Simulation summary

Calculations on AgAuCu₂In₈ (space group No. 89) with DFT-r2SCAN yield an electronic DOS in a window of about ±0.4 eV centered on the Fermi energy of 0.326 states/eV per atom. Calculations on Zr₂Fe₃Ga (space group No. 194) with WC yield an electronic DOS in a window of about ±0.4 eV centered on the Fermi energy of 0.731 states/eV per atom, a spin polarization near the Fermi level of 0.44 % and a largest local magnetic moment (spin contribution) of 1.572 μ_B. With DFT-PBEsol, we obtain for NiPd₃ (space group No. 221) an incompressibility of 205 GPa. Calculations on AgNbWO₆ (space group No. 146) with SevenNet-0 (machine-learned potential) (remark: without LO-TO splitting) yield a highest Γ-point phonon frequency of 938 1/cm. Calculations on yttrium monoaluminate (space group No. 167) with DFT-PBE yield a computed minimum direct energy gap of 5.177 eV. With DFT-PBEsol, we obtain for CsRbPbBrI5 (space group Imm2) a ΔH_f of -1.05 eV/atom. Calculations on ordered In₀.₅Ga₀.₅S₀.₅Se₀.₅ (space group No. 187) (-1% biaxial strain in the (0001) plane) with rVV10 yield a computed minimum direct energy gap of 0.678 eV. With PET-OMat-S (machine-learned potential), we obtain for LaTaP2Cl2 (space group R-3m) a ΔH_f of -0.75 eV/atom. With DFT-PBEsol, we obtain for CsCl-type ruthenium monosilicide a V/N of 12.3 Å^3/atom. Calculations on AlBN₂ (space group No. 187) (at 2 GPa) with GW (G₀W₀@PBEsol) yield a computed minimum direct energy gap of 3.648 eV. With DFT-PBE, we obtain for CaYAl₈ (space group No. 65) a ΔH_f of -0.21 eV/atom. Calculations on Ga₃PAs₂ (space group No. 156) (P3m1 order with 33% unlike pairs) with DFT-PBEsol yield a V/N of 21.8 Å^3/atom. With PBE+U, we obtain for CsFeTiO₄ (space group No. 44) a largest local magnetic moment (spin contribution) of 4.170 μ_B. With DFT-PBEsol, we obtain for rock salt tantalum(IV) carbide (space group No. 225) a ΔH_f of -0.69 eV/atom. When it is measured, the formation enthalpy is -144.8 kJ/mol (face-centred cubic). Calculations on VNbO₄ (space group No. 65) (+1% biaxial strain in the (001) plane, other dimensions held) with DFT-PBE yield a net magnetic moment μ of 0.32 μB/atom. Calculations on niobium hemicarbide (space group No. 62) (+1.6% uniaxial strain along [010]) with DFT-PBEsol yield a unit-cell edge length a of 10.81 Å, a unit cell dimension b of 3.117 Å, a c-axis lattice parameter of 4.922 Å, a density of 7.925 g cm⁻³, a mean NN distance of 2.175 Å and a shortest bond length from Nb to its first coordination sphere of 2.175 Å. As measured, unstrained Nb2C (β, hexagonal) has a density of 7.85 g/cm³ (X-ray density).